Nb2SeO6 (C2/c) was studied in r²SCAN+rVV10, where its heat of formation equals -2.3 eV per atom.
YO2H2Cl (P2_1/m, no. 11) was studied in r²SCAN+rVV10, where its magnetic moment equals 0.0 μB per atom.
MnW4Si2 (Cmmm, no. 65) was studied in r2SCAN, where its max. atomic moment equals 1.93 Bohr magnetons, its saturation magnetization equals 0.00 T, its abs((N_↑ − N_↓)/(N_↑ + N_↓)) at EF equals 0.00 % and its energy of the lowest non-ferromagnetic order relative to the ferromagnetic state equals -39 meV per magnetic atom.
The (001) face of Pd2NiSe (Cmcm, no. 63) (no spin) was studied in r2SCAN, where its surface energy per unit area equals 0.6 J m⁻².
Bi2MnHf6 (P-62m, no. 189) was studied in r2SCAN, where its heat of formation equals -0.2 eV per atom.
Within r2SCAN, CrIr2Ag (P4/mmm) is found to have a density of 15.34 g/cm³, a decomposition energy (negative if stable) of 434 meV/atom, a cohesive energy per atom of 4.90 eV per atom and a density of states at the Fermi level of 1.06 per eV per atom.
Within r²SCAN+U, InCoBaO4 (P2_1/c, no. 14) is found to have an average volume per atom of 13 A^3/atom.
FeCuLa2O6 (P2_1/c, no. 14) (double counting: fixed, kelvin: 600) was studied in PBEsol+DMFT at 600 K with a fixed double counting, where its percentage of magnetic-ion-derived states at the poorer edge of the DMFT gap Eg, reported as 0 if Eg is zero or set by a wide band equals 0.00 %.
Within r2SCAN, ZnBaO (I4/mmm, no. 139) is found to have a density of 6.27 g/cm³, a decomposition energy (negative if stable) of 41 meV/atom, a cohesive energy per atom of 3.94 eV per atom and a density of states at the Fermi level of 0.09 per eV per atom.
VCu4O4 (I-4m2, no. 119) was studied in r²SCAN+U, where its max. atomic moment equals 0.79 Bohr magnetons, its saturation magnetization equals 0.00 T and its energy of the lowest non-ferromagnetic order relative to the ferromagnetic state equals -6 meV per magnetic atom.
Bi2Ni4S (P1, no. 1) was studied in r²SCAN+rVV10, where its average volume per atom equals 17 A^3/atom.
Cu7Pd6 (P6_3/mmc, no. 194) was studied in r2SCAN, where its heat of formation equals -0.1 eV per atom.